First-principles data

Compound & Case & Theory & Remark & Result \\
\hline
m-HfO$_{2}$(001)/a-SiO$_{2}$ heterostructure & O atom (bonded to 1 H at 0.96 Å, 1 Si at 1.69 Å and 1 Hf at 2.40 Å; bonded to the added H; 1.0 Å into the amorphous SiO2 from the interface) at an O vacancy with added 2 H (charge +4; 0.5 Å into the amorphous SiO2 from the interface) in a stack & hybrid DFT (HSE06) & one small model of the interface; atoms move off their sites; the passivant doesn't stay bonded at the defect & intrinsic-atomic-orbital (IAO) charge of O (ground state) -0.80 e \\
2H-MoS$_{2}$ & complex of H in an interstitial position and substitutional Se on the S site, 2H polytype, at the measured lattice, charge 0, C1 symmetry, local vibrational mode: the 2nd highest of 3, a bend or wag of H across its bond to S & DFT-PBEsol & - & harmonic wavenumber 539 cm-1 \\
diamond-cubic Ge & complex of B at a substitutional site and As at a substitutional site, at the measured lattice, charge 0, C3v symmetry, local vibrational mode: the highest of 2, 2-fold degenerate & DFT (r2SCAN) & - & share of the mode's kinetic energy (on the defect's B) 0.93; share of the mode's kinetic energy (on a Ge 2.16 Å from the defect's B, the highest in share of 3 such) 0.02; share of the mode's kinetic energy (on a Ge 2.16 Å from the defect's B, the 2nd highest in share of 3 such) 0.02; share of the mode's kinetic energy (on a Ge 2.16 Å from the defect's B, the 3rd highest in share of 3 such) 0.02 \\
an N vacancy near the interface of HfO2 on GaN(0001) & 3.5 Å into the GaN from interface 2, the N face, (000-1), of GaN against HfO2, at a site bonded to 4 Ga & hybrid DFT (HSE06) & one site in one model; this method missed its lab check; includes rebonding & mass-weighted displacement ΔQ between the charge states (+3/+1) 7.7 amu^½ Å \\